DFT results

## Al2 Ru3 Ta1 (space group Cmmm)
PBEsol results
remark: without LO-TO splitting
maximum zone-center phonon frequency (no LO-TO splitting): 348 cm⁻¹

## Ce1 Rb1 S2 (space group R-3m)
PBEsol results
remark: without LO-TO splitting
maximum zone-center phonon frequency (no LO-TO splitting): 243 cm⁻¹

## ordered GaP0.8Sb0.2 (space group Cm)
r2SCAN results
remark: without LO-TO splitting
maximum zone-center phonon frequency (no LO-TO splitting): 378 cm⁻¹

## ordered Sn0.375Si0.125Ge0.5 (space group Amm2), +1% biaxial strain in (100), no Poisson relaxation
GFN1-xTB (tight binding) results
remark: without LO-TO splitting
maximum zone-center phonon frequency (no LO-TO splitting): 348 cm⁻¹